Calculated properties

## WF$_6$(ads) on bare β-phase Mo$_2$N(001), molecular adsorption, coverage 0.69 nm⁻²
rev-vdW-DF2 results
remark: the surface is metastable, as it has a lower form
shortest W_ads–Mo_surf bond distance: 2.67 Å

## WF$_6$ adsorption complex on clean Mo(110), molecular adsorption, coverage 0.89 nm⁻²
r²SCAN+rVV10 results
remark: partly dissociated, with a bond stretched by over 18%; at best metastable, as a reacted form is lower in r2SCAN+rVV10
shortest W_ads–Mo_surf bond distance: 2.49 Å
shortest F_ads–Mo_surf bond distance: 2.18 Å
largest W-F bond length change, adsorbed minus free molecule: 0.407 Å